Simulation summary

ZnSiN₂ [P2₁/c] by PBE -> energy relative to the Pna21 structure 89.40 meV/atom